When Mg3N2 (magnesium nitride) (space group R-3c) is calculated with r2SCAN meta-GGA, the hull distance is 56 meV atom⁻¹, the E_coh is 3.81 eV/atom and the density ρ is 2.80 g/cm³. Experiment gives Mg3N2 (Ia-3) a cohesive energy of 3.8417 eV per atom (enthalpy of atomisation at 298.15 K). Experiment gives Mg3N2 (body-centred cubic, Ia-3) a density of 2.71 g/cm³.
We ran r2SCAN meta-GGA on Sr2Zr3O8 (space group C2/m) and found that its hull distance is 62 meV atom⁻¹, its E_coh is 6.90 eV/atom and its density ρ is 4.79 g/cm³.